We ran DFT (PBEsol) on the (10-10) face of hexagonal SnY2C (space group P6_3/mmc, No. 194) (15.5 Å thick film) and found that its work function is 3.10 eV. We ran r²SCAN+rVV10 on Nb replacing Ni (Nb_Ni) in hexagonal perovskite barium nickelate (1 in every 6 substituted) and found that its total magnetic moment per cell is 1 μB and its largest local magnetic moment (spin contribution) is 0.463 μB. We ran HSE06 hybrid DFT on the (100) face of tetragonal Al2AuPtLa (space group P4/nmm, No. 129) (8.7 Å thick film) and found that its average DOS within approximately ±0.2 eV of the Fermi level is 0.498 states/eV per atom. When the (010) face of monoclinic NiNbZrP (space group P2_1/m, No. 11) (3.6 Å thick film) is calculated with DFT-LDA, the average DOS within approximately ±0.2 eV of the Fermi level is 0.846 states/eV per atom. When a neutral missing Te atom (v_Te) in tetragonal USbTe (space group P4/nmm, No. 129) (24-atom supercell, referenced to the pure elements) is calculated with MACE-MPA-0 (machine-learned potential), the formation energy E_f is 3.35 eV. We ran MS0 on K replacing Ra (K_Ra) in monoclinic RaAs3 (space group C2/m, No. 12) (1 in every 8 substituted) (remark: doubtful: it includes the strain energy of another functional's geometry) and found that its ΔE_sub is 1.36 eV. When the (100) surface of ScTi2PtN (space group I4/mcm) (8.5 Å film) is calculated with PET-OMAD-S (machine-learned potential), the surface energy γ is 1.94 J/m2. We ran r²SCAN+D3(BJ)-ATM on a neutral missing S atom (v_S) (site 1 of 3) in monoclinic Ba2SiS4 (barium thiosilicate) (space group P2_1/m, No. 11) (simulation box of 28 atoms) and found that its calculated widest band gap in the vicinity of the Fermi level is 2.439 eV and its calculated gap between the highest occupied and lowest unoccupied levels is 2.439 eV. When a neutral missing As atom (v_As) (next to 1 Al and 3 Ga) in monoclinic AlGa2As3 (space group P2_1, No. 4) (simulation box of 72 atoms) is calculated with DFT (PBEsol), the calculated widest band gap in the vicinity of the Fermi level is 0.220 eV and the calculated gap between the highest occupied and lowest unoccupied levels is 0.000 eV. When the (110) surface of MgSiO3 post-perovskite (space group Cmcm) (5.2 Å film) is calculated with r²SCAN+rVV10, the E_vac − E_CBM is 2.78 eV. We ran DFT-LDA on Na replacing Sr (Na_Sr) (8-fold site) in orthorhombic PdSr3P4 (space group Immm, No. 71) (1 in every 12 substituted) (remark: doubtful: it includes the strain energy of another functional's geometry) and found that its ΔE_sub is 1.96 eV. When N substituting for C (next to 3 Nb and 2 Ta) in TaNbC2 (space group P-6m2) (1 in 16) is calculated with r2SCAN meta-GGA (remark: doubtful), the average DOS within approximately ±0.4 eV of the Fermi level is 0.378 states/eV per atom. We ran HSE06 hybrid DFT on cubic Sn7NbIr4 (space group Fd-3m, No. 227) (distant pair) (remark: doubtful: it includes the strain energy of another functional's geometry) and found that its E(pair) − E(isolated defects) is 0.386 eV. We ran PET-OMat-S (machine-learned potential) on Ba2Co3O5 (space group Immm) and found that its volume per atom is 14.6 Å³/atom. When a neutral Ti antisite on the Pd site (Ti_Pd) (site 3 of 5) in tetragonal Pd14TiZr (space group P4/mmm, No. 123) (simulation box of 32 atoms) is calculated with r²SCAN+SOC, the average DOS within approximately ±0.4 eV of the Fermi level is 0.751 states/eV per atom. When the (11-20) face of hexagonal Ti4GeC2Bi (space group P-6m2, No. 187) (6.3 Å thick film) is calculated with vdW-DF2, the calculated energy band gap is 0.00 eV.